DFT results

| crystal | case | theory | remark | solution energy at the most stable site (per atom, from Br2 gas) [eV] |
|---|---|---|---|---|
| added bromine atom in amorphous TaN | no ZPVE, mean of per-cell values | RPBE on rescaled r²SCAN geometries | not checked against measurements; a site's energy may be too low, if the glass itself settled; a most stable site has a host atom moved to another place, and a lower one may have been missed; a cell of the glass isn't fully settled; a learned potential made the glass | 0.58 |